Task: estimate the DFT-r2SCAN result for AuCu4Ca2As3 [P-4m2].
Answer: 4p-projected electron count per As site in the occupied bands 4.4 and occupied As 4p band center relative to the Fermi level -3.63 eV